At the transition-state theory on rev-vdW-DF2//r2SCAN+rVV10 level, the reaction N-H* + MoCp2H2 → N-MoH(C5H5)2* + H2 (MoCp2H2 = bis(cyclopentadienyl)dihydridomolybdenum) at a full inhibitor layer of acetylacetone (enol) (bound by Hacac + NH2* → C5H7O2* + NH3; 3.4 per nm²) on amorphous Si3N4 with 4.3 NH2 and 4.3 NH per nm² (1.16 nm² cell, gas at 10 Pa) (remark: not checked against measurements; from a constrained structure, not a true saddle; its edge-sharing tetrahedra may be unusually reactive; its electronic state is in doubt; one patch of a glass that a learned potential made; the final products' energy is unknown; the slab has a lower form; with estimated vibrations) shows a log10(net TOF / s⁻¹) at 150 °C, without competing reactions of -72.5, a log10(net TOF / s⁻¹) at 250 °C, without competing reactions of -58.9 and a log10(net TOF / s⁻¹) at 350 °C, without competing reactions of -49.7. According to PBE0-D3(BJ) on r2SCAN+rVV10 geometries, the reaction Si-O + HF → Si-F + H-O of one molecule with one Si-O bond in amorphous Si2N2O (at one 1.61 Å bond picked as typical, with the attacked Si bonded to 3 O and 1 N, and the leaving O to 2 Si at an angle of 122° to the bond) (remark: the same calculation in r2SCAN+rVV10 missed its lab check on reaction energies; a learned potential made the glass; the attacked bond doesn't fully break) has a ΔEr with respect to the isolated gas molecule and the empty glass host (exothermic if < 0) of 1.02 eV. According to transition-state theory on r2SCAN+rVV10 (no better than guessing on published processes), the initial uptake of (diisopropylamino)silane after the inhibitor (dimethylamino)trimethylsilane (100 Pa; a full layer wherever it stays) on bare Ru(0001) vs. amorphous Si3N4 (4.3 nm⁻² NH2, 4.3 nm⁻² NH) (precursor at 10 Pa) (remark: this method missed its lab check on sticking probabilities; first steps on ideal surfaces, not a film's selectivity; one patch of a glass that a learned potential made; the slab has a lower form; this approach missed its lab check on selectivity; uptake on Ru(0001) may be too high; uptake on Si3N4 may be too low) has a log10 of the uptake selectivity for Ru(0001) over Si3N4 (ratio of rates) at 150 °C of 12.6, a log10 of the uptake selectivity for Ru(0001) over Si3N4 (ratio of rates) at 250 °C of 11.4 and a log10 of the uptake selectivity for Ru(0001) over Si3N4 (ratio of rates) at 350 °C of 10.6. At the DFT-LDA level, wurtzite-type AlN with calcium substituted on 16.7% and silicon on 16.7% of the cation sites ((0001) film at +3% biaxial strain, one quasi-random Al32Ca8Si8N48 cell) (remark: not checked against measurements) shows a static relative permittivity εr normal to c at constant strain of 10.38 and an ε33^S (static) of 11.24. At the DFT (r2SCAN) level, charge-compensated La/Al co-doped polar orthorhombic ZrO2 (Pca2_1) with La on 3.12% and Al on 3.12% of cation sites and vacancies on 1.56% of O sites (stress-free, one quasi-random Zr30LaAlO63 cell, single domain, axis 1 the long one and 3 along the polarization as counted from fluorite) (remark: not checked against measurements) shows an elastic stiffness C44 of 83 GPa, an elastic stiffness C55 of 79 GPa and an elastic stiffness C66 of 109 GPa. At the rev-vdW-DF2 level, the decomposition of adsorbed Al(acac) to adsorbed Al and adsorbed acac on the (0001) surface of cobalt (acac: acetylacetonate) (remark: this method puts whole depositions too far uphill) shows a reaction energy with each species adsorbed separately of 1.28 eV. According to LDA on r2SCAN+rVV10 geometries, a nonpolar o-phase (Pbcn) Hf0.5Zr0.5O2 (100) film with 6 layers of metal ions and vacuum on both sides (indexed on a 4.9 × 5.7 × 5.2 Å cell, Hf and Zr in alternate planes, with 1 H2O taken up on each face per 30 Å² cell) (remark: the same calculation in r2SCAN+rVV10 missed its lab check) has a surface energy σ (mean of both faces, relative to the crystal and free H2O at 0 K) of 0.86 J/m2 and a reaction energy per H2O taken up by the bare film (negative if exothermic) of -2.225 eV. At the PBE0-D3(BJ)//ωB97X-D3(BJ) level, the gas-phase dissociative electron attachment e⁻ + BCl3(NMe3) → BCl2(NMe3)⁻ (as loosely held pieces) + Cl (remark: not checked against measurements) shows a thermodynamic threshold energy at 0 K of 4.91 eV. At the r2SCAN on r2SCAN+rVV10 geometries level, an F atom (bonded to N; one of 3 alike) of intact adsorbed NF3 on Ru(0001) slab with an ordered (2×2) overlayer of O adatoms in threefold hcp positions (¼ monolayer) (coverage 0.99 per nm²) (remark: at best metastable, as a reacted form is lower) shows a ground-state partial charge on F from Bader analysis of -0.29 e, an atoms-in-molecules (AIM) charge on F with the core vacancy present and its charge counted of 0.13 e and an extra electrons in the adsorbate's Bader volumes with the core hole relative to the ground state (overestimate of charge transfer) of 0.78. According to DFT (r2SCAN), antisite Si on the C sublattice next to interstitial H in 4H-SiC (4H polytype, charge +1, Cs symmetry, atom: the defect's H, with 3 Si as neighbours) has an Einstein frequency along the stiffest axis (all other atoms fixed) of 2149 cm-1, a single-atom vibrational frequency along the axis of intermediate stiffness with all other atoms frozen of 968 cm-1 and a ν̃_E (softest axis, all other atoms fixed) of 658 cm-1. At the PBE0-D3(BJ)/SMD//B3LYP-D4 with no outer waters and a literature proton hydration energy level, the aqueous equilibrium [Si(C3H2O4)(C3H3O4)(OH)(H2O)2] ⇌ [Si(C3H2O4)2(OH)(H2O)]⁻ + H2O + H⁺ (ligand, in any protonation state: malonate) (remark: the same calculation in ωB97M-V/SMD missed its lab check; the method's mean absolute error on like measurements is 4.1 log units) shows an ionisation constant pKa at 25 °C of -5.5. At the r2SCAN+rVV10 level, free-standing defect-free graphene with one Ru adatom, at 4% biaxial tensile strain (remark: this method missed its lab check) shows a depth of the deepest binding site below the free-atom energy (positive if bound) of 1.96 eV, a transition-state energy for penetration relative to the free atom of 4.41 eV, a ΔE at the most stable site vs. bulk Ru of 4.72 eV and a ΔETS for passing through the sheet (ref. bulk Ru) of 11.08 eV. At the transition-state theory on r2SCAN+rVV10 level, isopropanol adsorbed on amorphous HfO2 with 6.7 OH per nm² (1.19 nm² cell) (remark: not checked against measurements; one patch of a glass that a learned potential made) shows a kB T² d ln k_des/dT for molecular desorption at 250 °C of 1.14 eV, a log10 A (s⁻¹), molecular desorption, 250 °C of 17.3, a base-10 logarithm of the rate constant for desorption of the intact molecule in s⁻¹ at 150 °C of 3.7, a base-10 logarithm of the rate constant for desorption of the intact molecule in s⁻¹ at 250 °C of 6.3, a base-10 logarithm of the rate constant for desorption of the intact molecule in s⁻¹ at 350 °C of 8.1 and a base-10 logarithm of the rate constant for desorption of the intact molecule in s⁻¹ at 450 °C of 9.3. At the rev-vdW-DF2//r2SCAN+rVV10 level, the etch step (*Si)SiHCl2 + H(g) → *Si• + SiH2Cl2(g) (H• breaking the last Si-Si back bond) on Si(111) whose top-layer Si atoms each carry one H (1.15 nm² cell) (remark: r2SCAN+rVV10 missed its lab check on barriers; no saddle was found; semilocal DFT tends to lower or remove radicals' barriers) shows an overall energy barrier, desorption included (largest energy rise from any state to any later state) of 0.29 eV. According to transition-state theory on HSE06-D3(BJ)//r2SCAN+rVV10, MoOF4 adsorbed on a full inhibitor layer of bis(dimethylamino)dimethylsilane (bound by SiMe2(NMe2)2 + H* → SiC4H12N* + C2H7N; 2.1 per nm²) on amorphous SiO2 with 4.1 OH/nm² (1.45 nm² cell, gas at 10 Pa) (remark: not checked against measurements; one patch of a glass that a learned potential made; the slab has a lower form; with estimated vibrations) has a lg θeq for molecular adsorption at 400 °C, with no reactions considered of -6.8. At the PBE0-D3(BJ)/SMD//B3LYP-D4 level, H3PO4-assisted hydrolysis of the Si–N bond in the silicon nitride cluster model Si(NH2)(OH)2-NHSiH3 in aqueous solution (3 further explicit waters, etchant at 1 mol/L, associative path) (remark: this method missed its lab check; probably overstates the barrier, as another protonated group would leave first; ωB97M-V's Si-N barriers are far below those from measured etch rates) shows a maximum Gibbs energy rise from the reactants or any on- or off-path minimum to a later transition state at 25 °C of 46.9 kJ/mol and a common logarithm of the transition-state theory (TST) rate per bond per second in 1 molar etchant at 25 °C of 4.6.